Task: estimate the r2SCAN molecular dynamics result for the recoil ejection of Cu from the surface of (110) surface of copper, initially bare, with 8.4 chlorine atoms added per square nanometer (outward normal kick, Cu site with 7 Cu-Cu and 2 Cu-Cl bonds to the surface, 1.82 Å down from the uppermost atom, 0.72 nm² surface cell at 0 K) (remark: this method missed its lab check on differences between elements' cohesive energies; it passes close to another atom; from the kinematics of one elastic head-on hit from behind, so not a sputtering threshold).
Answer: kinematic minimum of the He ion energy for producing the threshold recoil 26.8 eV, kinematic minimum of the Ne ion energy for producing the threshold recoil 8.18 eV, kinematic minimum of the Ar ion energy for producing the threshold recoil 6.31 eV, kinematic minimum of the Kr ion energy for producing the threshold recoil 6.10 eV, kinematic minimum of the Xe ion energy for producing the threshold recoil 6.81 eV and threshold incident electron energy Eth for knock-on ejection 151 keV

Q: What does r2SCAN molecular dynamics give for the recoil ejection of Br from the surface of clean amorphous InGaZnO4 after addition of HBr at 3.4 nm⁻² (bromine at the very top of the slab, attached through 1 Br–In bond, recoiling perpendicularly outward, 0 K, 1.16 nm² cell) (remark: not checked against measurements; the fragment may still share charge with the slab where its flight was stopped; a learned potential made the glass; from the kinematics of one elastic head-on hit from behind, so not a sputtering threshold)?
A: The kinematic minimum of the He ion energy for producing the threshold recoil is 24.6 eV, the kinematic minimum of the Ne ion energy for producing the threshold recoil is 6.95 eV, the kinematic minimum of the Ar ion energy for producing the threshold recoil is 5.04 eV, the kinematic minimum of the Kr ion energy for producing the threshold recoil is 4.48 eV, the kinematic minimum of the Xe ion energy for producing the threshold recoil is 4.76 eV and the threshold incident electron energy Eth for knock-on ejection is 143 keV.

Task: estimate the r2SCAN molecular dynamics result for the recoil ejection of In from the surface of bare InAs(110) (kick along the outward normal to the In atom, which has 3 In-As bonds to the surface and lies 0.72 Å below the highest atom, 1.57 nm² cell at 0 K) (remark: not checked against measurements; from the kinematics of one elastic head-on hit from behind, so not a sputtering threshold).
Answer: kinematic minimum of the He ion energy for producing the threshold recoil 47.5 eV, kinematic minimum of the Ne ion energy for producing the threshold recoil 12.2 eV, kinematic minimum of the Ar ion energy for producing the threshold recoil 8.08 eV, kinematic minimum of the Kr ion energy for producing the threshold recoil 6.34 eV, kinematic minimum of the Xe ion energy for producing the threshold recoil 6.22 eV and threshold incident electron energy Eth for knock-on ejection 258 keV

Task: estimate the r2SCAN molecular dynamics result for the recoil ejection of S from the surface of bare zinc-blende ZnS(110) (S recoil perpendicular to and away from the surface, site 2.05 Å below the outermost atom, 4 S–Zn surface bonds, cell area 1.22 nm², 0 K) (remark: not checked against measurements; it probably has to squeeze past another atom; from the kinematics of one elastic head-on hit from behind, so not a sputtering threshold).
Answer: kinematic minimum of the He ion energy for producing the threshold recoil 25.2 eV, kinematic minimum of the Ne ion energy for producing the threshold recoil 10.5 eV, kinematic minimum of the Ar ion energy for producing the threshold recoil 10.1 eV, kinematic minimum of the Kr ion energy for producing the threshold recoil 12.4 eV, kinematic minimum of the Xe ion energy for producing the threshold recoil 15.7 eV and threshold incident electron energy Eth for knock-on ejection 129 keV

Task: estimate the r2SCAN molecular dynamics result for the recoil ejection of Al from the surface of (111) surface of aluminum, initially bare, with 3.6 oxygen atoms added per square nanometer (outward normal kick, Al site with 6 Al-Al and 2 Al-O bonds to the surface, 0.61 Å down from the uppermost atom, 0.83 nm² surface cell at 0 K) (remark: this method missed its lab check on differences between elements' cohesive energies; from the kinematics of one elastic head-on hit from behind, so not a sputtering threshold).
Answer: kinematic minimum of the He ion energy for producing the threshold recoil 14.8 eV, kinematic minimum of the Ne ion energy for producing the threshold recoil 6.81 eV, kinematic minimum of the Ar ion energy for producing the threshold recoil 6.92 eV, kinematic minimum of the Kr ion energy for producing the threshold recoil 9.04 eV, kinematic minimum of the Xe ion energy for producing the threshold recoil 11.8 eV and threshold incident electron energy Eth for knock-on ejection 76.3 keV

Task: estimate the r2SCAN molecular dynamics result for the recoil ejection of F from the surface of H/Si(100)-(2×1) (1 H per dimer atom) + HF (2.5 nm⁻²) (fluorine at the very top of the slab, attached through 1 F–Si bond, recoiling perpendicularly outward, 0 K, 1.18 nm² cell) (remark: this method missed its lab check on differences between elements' cohesive energies; may be off, as the trajectory didn't conserve energy well; from the kinematics of one elastic head-on hit from behind, so not a sputtering threshold).
Answer: kinematic minimum of the He ion energy for producing the threshold recoil 8.66 eV, kinematic minimum of the Ne ion energy for producing the threshold recoil 4.98 eV, kinematic minimum of the Ar ion energy for producing the threshold recoil 5.70 eV, kinematic minimum of the Kr ion energy for producing the threshold recoil 8.26 eV, kinematic minimum of the Xe ion energy for producing the threshold recoil 11.3 eV and threshold incident electron energy Eth for knock-on ejection 41.4 keV

Q: What does r2SCAN molecular dynamics give for the recoil ejection of H from the surface of (110) surface of tungsten, initially bare, with 7.1 hydrogen atoms added per square nanometer (momentum imparted along the outward normal to the topmost atom, H, held to the surface by 3 H-W bonds, 0.85 nm² surface cell at 0 K) (remark: this method missed its lab check on differences between elements' cohesive energies; from the kinematics of one elastic head-on hit from behind, so not a sputtering threshold)?
A: The kinematic minimum of the He ion energy for producing the threshold recoil is 4.93 eV, the kinematic minimum of the Ne ion energy for producing the threshold recoil is 17.5 eV, the kinematic minimum of the Ar ion energy for producing the threshold recoil is 33.0 eV, the kinematic minimum of the Kr ion energy for producing the threshold recoil is 67.5 eV, the kinematic minimum of the Xe ion energy for producing the threshold recoil is 105 eV and the threshold incident electron energy Eth for knock-on ejection is 1.46 keV.

Task: estimate the r2SCAN molecular dynamics result for the recoil ejection of Cl from the surface of GaN(0001) at an Cl coverage of 3/4 relative to the outermost Ga atoms (Cl recoil perpendicular to and away from the surface, site 0.24 Å below the outermost atom, 2 Cl–Ga surface bonds, cell area 1.05 nm², 0 K) (remark: not checked against measurements; the fragment may still share charge with the slab where its flight was stopped; from the kinematics of one elastic head-on hit from behind, so not a sputtering threshold).
Answer: kinematic minimum of the He ion energy for producing the threshold recoil 12.8 eV, kinematic minimum of the Ne ion energy for producing the threshold recoil 5.04 eV, kinematic minimum of the Ar ion energy for producing the threshold recoil 4.68 eV, kinematic minimum of the Kr ion energy for producing the threshold recoil 5.58 eV, kinematic minimum of the Xe ion energy for producing the threshold recoil 6.96 eV and threshold incident electron energy Eth for knock-on ejection 70.5 keV

Task: estimate the r2SCAN molecular dynamics result for the recoil ejection of F from the surface of reconstructed bare monoclinic HfO2(001) with O then replaced by 2 F at 8.5 per nm² (F recoil perpendicular to and away from the surface, site 2.54 Å below the outermost atom, 3 F–Hf surface bonds, cell area 1.06 nm², 0 K) (remark: not checked against measurements; it passes close to another atom; from the kinematics of one elastic head-on hit from behind, so not a sputtering threshold).
Answer: kinematic minimum of the He ion energy for producing the threshold recoil 29.3 eV, kinematic minimum of the Ne ion energy for producing the threshold recoil 16.8 eV, kinematic minimum of the Ar ion energy for producing the threshold recoil 19.3 eV, kinematic minimum of the Kr ion energy for producing the threshold recoil 27.9 eV, kinematic minimum of the Xe ion energy for producing the threshold recoil 38.1 eV and threshold incident electron energy Eth for knock-on ejection 129 keV

Task: estimate the r2SCAN molecular dynamics result for the recoil ejection of O from the surface of (0001) surface of ruthenium, initially bare, with 7.9 oxygen atoms added per square nanometer (momentum imparted along the outward normal to the topmost atom, O, held to the surface by 3 O-Ru bonds, 0.76 nm² surface cell at 0 K) (remark: this method missed its lab check on differences between elements' cohesive energies; from the kinematics of one elastic head-on hit from behind, so not a sputtering threshold).
Answer: kinematic minimum of the He ion energy for producing the threshold recoil 8.83 eV, kinematic minimum of the Ne ion energy for producing the threshold recoil 5.73 eV, kinematic minimum of the Ar ion energy for producing the threshold recoil 6.92 eV, kinematic minimum of the Kr ion energy for producing the threshold recoil 10.5 eV, kinematic minimum of the Xe ion energy for producing the threshold recoil 14.6 eV and threshold incident electron energy Eth for knock-on ejection 39.7 keV